Simulation summary

Formula & System & Method & Remark & Arrhenius E$_a$ of the reaction from the adsorbed state at 250 °C [eV] & log k (base 10, k in s⁻¹) for the surface reaction from the adsorbed state at 250 °C & Decadic logarithm of the reverse reaction rate constant, k in s⁻¹, at 250 °C & log10 of the reactive sticking coefficient at 250 °C \\
\hline
methylated a-SiO$_2$ slab modeling SiOCH, bearing 2.8 Si-CH$_3$ groups and 1.4 OH groups per nm² & reaction O-H* + AlCl3 → O-AlCl2* + HCl, 1.45 nm² supercell, gas pressure 10 Pa & transition-state theory on HSE06-D3(BJ)//r2SCAN+rVV10 & r2SCAN+rVV10 missed its lab check on sticking probabilities; a lower path may exist; one patch of a glass that a learned potential made; the slab may have a lower form & 0.70 & 6.1 & 11.5 & 0.0 \\